## HgCdZn<sub>2</sub>S<sub>4</sub> [P3m1], Ga-for-Zn substitution (site 2 of 2), 1 in every 8 substituted
r²SCAN results
substitution energy E<sub>sub</sub>: 1.39 eV

## tantalum iridium telluride, Nb-for-Ta substitution in a sheet, dopant: Nb, 16.7%
r²SCAN results
EA: 4.55 eV

## GeSi3O8 [C2]
PBE+D3(BJ) results
calculated max. energy gap near E<sub>F</sub>: 4.881 eV
calculated energy gap between occupied and unoccupied states: 4.881 eV

## CdI2-type germanium diiodide [P-3m1], two-dimensional crystal, layer count 1
PBE results
EA: 3.70 eV